Simulation summary

HSE06 on r2SCAN+rVV10 geometries predicts that La(Hf) substitutional point defect at the 180° domain wall with (110) wall plane in FE orthorhombic Pca2_1 Hf₀.₅Zr₀.₅O₂ (with the tetragonal pattern reversed and the polar layers in register, cations ordered in planes that alternate along c, charge -1, defect at (0, 0, 0) of the non-polar parent's cell, one defect per 74 Å² of wall, wall moving with oxygen crossing the cation plane) (remark: not checked against measurements; the wall slides freely from some places; depends on the cell's width; uncorrected for its images' field, which can attract the wall) has an overall energy barrier for the domain wall to pass the defect, easier direction of 0.441 eV and an overall barrier to wall passage through the defect, higher-barrier direction of 0.518 eV. LDA on r2SCAN+rVV10 geometries predicts that an O vacancy at the 180° domain boundary on the (010) plane in polar Pca2₁ HfO₂ (tetragonal order parameter of equal sign on both sides, polar layers in registry, charge q = +2, defect at (0.25, 0.75, 0.25) referred to the nonpolar parent cell, O site (CN 3), 53 Å² of wall per defect, wall moves by O shifting within its tetrahedral cation cage) (remark: not checked against measurements; the wall slides freely from some places; uncorrected for its images' field, which can attract the wall) has an overall energy barrier for the domain wall to pass the defect, easier direction of 0.787 eV and an overall barrier to wall passage through the defect, higher-barrier direction of 0.808 eV. r2SCAN on r2SCAN+rVV10 geometries gives Y in place of Hf paired with a vacancy of O at the 180° domain wall on (100) in polar orthorhombic (Pca21) HfO2 (with the tetragonal pattern reversed and the polar layers in register, charge +1, defect at (0, 0, 0) and (-0.25, -0.25, 0.25) of the non-polar parent's cell, 3-fold O site, one defect per 51 Å² of wall, wall moving with oxygen crossing the cation plane) (remark: not checked against measurements; the wall slides freely from some places; uncorrected for its images' field, which can attract the wall) an overall energy barrier for the domain wall to pass the defect, easier direction of 1.304 eV and an overall barrier to wall passage through the defect, higher-barrier direction of 1.365 eV. r2SCAN on r2SCAN+rVV10 geometries predicts that Al substituting for Hf paired with an O vacancy at the 180° domain wall on (010) in polar orthorhombic (Pca2₁) Hf₀.₅Zr₀.₅O₂ (polar layers in register with no change of tetragonal pattern, alternating cation planes normal to c, complex with q = +1 at (0, 0, 0) and (0.25, -0.25, 0.25) referred to the non-polar parent cell, O site in 3-fold coordination, domain boundary area of 53 Å² per complex, boundary moving while oxygen ions remain in their cation tetrahedra) (remark: not checked against measurements; the defect partly reverses its neighbours; the wall slides freely from some places; only estimated from the clean wall's barrier; uncorrected for its images' field, which can attract the wall) has an overall energy barrier for the domain wall to pass the defect, easier direction of 0.440 eV and an overall barrier to wall passage through the defect, higher-barrier direction of 1.050 eV. r2SCAN on r2SCAN+rVV10 geometries predicts that Si(Hf) substitutional point defect at the 180° domain wall with (110) wall plane in FE orthorhombic Pca2_1 HfO₂ (with the tetragonal pattern reversed and the polar layers in register, charge 0, defect at (0, 0, 0) of the non-polar parent's cell, one defect per 73 Å² of wall, wall moving with oxygen crossing the cation plane) (remark: not checked against measurements; depends on the cell's width) has an overall energy barrier for the domain wall to pass the defect, easier direction of 0.843 eV, an overall barrier to wall passage through the defect, higher-barrier direction of 1.111 eV and a total barrier to moving the same area of domain wall with no defect present of 0.283 eV. LDA on r2SCAN+rVV10 geometries gives Al(Hf) substitutional point defect at the 180° domain wall with (010) wall plane in FE orthorhombic Pca2_1 HfO₂ (DW type: tetragonal pattern conserved with no polar-layer offset, charge: -1, defect position in nonpolar parent cell: (0, 0, 0), DW area per defect: 53 Å², DW motion: O stays in its cation tetrahedron) (remark: not checked against measurements; the wall slides freely from some places; uncorrected for its images' field, which can attract the wall) an overall energy barrier for the domain wall to pass the defect, easier direction of 0.488 eV and an overall barrier to wall passage through the defect, higher-barrier direction of 0.490 eV. r2SCAN+rVV10 gives N(O) substitutional point defect at the 180° domain wall with (010) wall plane in FE orthorhombic Pca2_1 Hf₀.₅Zr₀.₅O₂ (wall propagation with each O staying in its own cation tetrahedron, tetragonal mode unflipped, zero polar-layer shift, (001)-layered cations, defect charge -1, 3-fold O site at (0.25, 0.75, 0.25) of the nonpolar prototype cell, areal defect density 1/(53 Å²)) (remark: not checked against measurements; the wall slides freely from some places; uncorrected for its images' field, which can attract the wall) an overall energy barrier for the domain wall to pass the defect, easier direction of 0.393 eV and an overall barrier to wall passage through the defect, higher-barrier direction of 0.409 eV.